r2SCAN meta-GGA gives Ti5Mn3 (P4/mmm, #123) a formation energy of -0.07 eV/atom.

r2SCAN+rVV10 gives Y8SiP3Te4 (R-3m, #166) a mean Bader basin volume (Y) of 16.1 Å³, a mean Bader basin volume (Si) of 34.1 Å³, a mean Bader basin volume (P) of 32.0 Å³ and a mean Bader basin volume (Te) of 39.4 Å³.

r2SCAN meta-GGA gives RhInSb (F-43m) a wavelength (dip in reflectance) of 670 nm and a reflectance (dip in reflectance) of 46 %.

r2SCAN+rVV10 predicts that C10H6Br2Cl4CuN2 (C2/c, #15) has a nearest neighbours (C–H) of 1.08 Å, a nearest neighbours (C–N) of 1.34 Å, a nearest neighbours (C–C) of 1.38 Å, a nearest neighbours (C–Cl) of 1.72 Å, a nearest neighbours (C–Br) of 1.89 Å and a nearest neighbours (Cu–N) of 1.99 Å.

r2SCAN meta-GGA gives K3ZnF5 (I4/mcm) a distance to the next valence band of 0.00 eV.

r2SCAN shifted to the HSE06 gap gives Ba5I2O12 (Pnma, #62) an onset of direct absorption at 1 per μm of 5.23 eV, a calculated onset above band gap of 0.61 eV, an onset of direct absorption at 10 per μm of 5.73 eV, a direct absorption at 589 nm of 0.00 per μm and an efficiency of an ideal solar cell 0.5 μm thick by direct absorption of 0.0 %.

r2SCAN meta-GGA predicts that NaCl-type CeS has a plasma frequency of 3.75 eV, a rms Fermi velocity of 4.02 ×10⁵ m/s and a resistivity times mean free path of 15.0 ×10⁻¹⁶ Ω m². In the lab, it shows a plasma energy of 4.83 eV (single crystal, unscreened, from low-energy Drude fit, reflectivity).

r2SCAN meta-GGA gives LiCuO (I4/mmm) a hole mass (in the ab plane) of 3.2 m_e and a hole mass (along c) of 3.6 m_e.

r2SCAN meta-GGA predicts that NbZn13 (C2/m, #12) has a unscreened plasma energy of free electrons of 3.49 eV, a least unscreened plasma energy over polarisations of 2.94 eV, a lowest plasmon of 13.42 eV, a plasmonic quality −ε1/ε2 at 633 nm of 0.08, a sunlight absorbed by an opaque piece of 36 % and a daylight through a 10 nm film of 14 %.

r2SCAN meta-GGA predicts that Sr4Au5Ge2 (P2/m, #10) has a states at the Fermi level per eV per atom of its element (Sr 4d) of 0.39, a states at the Fermi level per eV per atom of its element (Au 5d) of 0.062, a states at the Fermi level per eV per atom of its element (Ge 4s) of 0.022 and a states at the Fermi level per eV per atom of its element (Ge 4p) of 0.51.

r2SCAN meta-GGA predicts that LiLa2ThS5 (Cmc21, #36) has a mean Bader charge (Li) of 0.88 e, a mean Bader charge (La) of 1.86 e, a mean Bader charge (Th) of 2.17 e and a mean Bader charge (S) of -1.35 e.

r2SCAN meta-GGA gives α-LiUO2(PO4) (P-1, #2) a mean Bader basin volume (Li) of 3.3 Å³, a mean Bader basin volume (U) of 14.9 Å³, a mean Bader basin volume (P) of 2.8 Å³ and a mean Bader basin volume (O) of 16.0 Å³.

r2SCAN meta-GGA predicts that La2Rh3AuGe4 (P-4m2, #115) has a states at the Fermi level of 0.60 per eV per atom.

r2SCAN shifted to the HSE06 gap gives SmMg2H7 (P41212, #92) a refractive index at 589 nm (across c) of 2.44 and a refractive index at 589 nm (along c) of 2.48.

r2SCAN meta-GGA gives La5Pd6 (Cmmm, #65) a states at the Fermi level per eV per atom of its element (La 5d) of 0.92, a states at the Fermi level per eV per atom of its element (La 4f) of 0.082 and a states at the Fermi level per eV per atom of its element (Pd 4d) of 0.12.

r2SCAN+rVV10 gives Cs2NaTaSe4 (Fddd, #70) a mean Bader basin volume (Cs) of 41.7 Å³, a mean Bader basin volume (Na) of 10.2 Å³, a mean Bader basin volume (Ta) of 16.2 Å³ and a mean Bader basin volume (Se) of 46.7 Å³.

r2SCAN+U gives Ba3Pu2MoO9 (Pc) a magnetic moment of 0.40 μB/atom.

r2SCAN meta-GGA gives Ca4Mg3 (R-3, #148) a permittivity at 633 nm (ε1) of -8.1 and a permittivity at 633 nm (ε2) of 5.5.

r2SCAN meta-GGA gives TiFe2Co3 (Cmmm, #65) a volume of 12.1 Å³/atom.

r2SCAN meta-GGA predicts that AuSn2 (R-3m) has a colour CIELAB (L*) of 91, a colour CIELAB (a*) of -3, a colour CIELAB (b*) of 11 and a colour CIELAB (C*) of 11.

r2SCAN meta-GGA predicts that KNbF6 (P42/mcm) has a bulk modulus of 22 GPa.

r2SCAN shifted to the HSE06 gap gives Eu3P6O6N8 (P-3, #147) an onset of direct absorption at 1 per μm of 3.84 eV, a calculated onset above band gap of 0.26 eV, an onset of direct absorption at 10 per μm of 4.76 eV, a direct absorption at 589 nm of 0.00 per μm and an efficiency of an ideal solar cell 0.5 μm thick by direct absorption of 0.2 %.

r2SCAN+rVV10 gives BaMgAs2 (I4/mmm, #139) a reflectance (450 nm) of 24 %, a reflectance (550 nm) of 14 %, a reflectance (633 nm) of 32 % and a reflectance (650 nm) of 41 %.

r2SCAN+U predicts that LaCo2PaO6 (R-3, #148) has a volume of 14.9 Å³/atom.